Computed values

1. trigonal Ga2InN3 (#164): GW (G₀W₀@PBE) theoretical minimum vertical band gap 1.735 eV
2. rhombohedral ordered Ge0.625Si0.375 (#160): B3PW91 theoretical minimum vertical band gap 1.709 eV